{"formula": "neutral Pd atom interacting with a neutral Xe atom in vacuum", "case": "lowest-energy spin-unrestricted solution found", "xc": "scalar-relativistic r2SCAN", "number of excess majority-spin electrons at a distance of 0.35 Å": 0.00, "number of excess majority-spin electrons at a distance of 0.4 Å": 0.00, "number of excess majority-spin electrons at a distance of 0.45 Å": 0.00, "number of excess majority-spin electrons at a distance of 0.5 Å": 2, "number of excess majority-spin electrons at a distance of 0.6 Å": 2, "number of excess majority-spin electrons at a distance of 0.8 Å": 2}
{"formula": "hydrogen-passivated silicon (001) surface with 2×1 periodicity", "case": "neutral Ge atom on Si's site, slab model with a 2.36 nm² lateral cell", "xc": "HSE06-D3(BJ)//r2SCAN+rVV10", "remark": "r2SCAN+rVV10 missed its lab check", "energy of the atom in the sixth layer relative to the ninth layer [eV]": 0.00}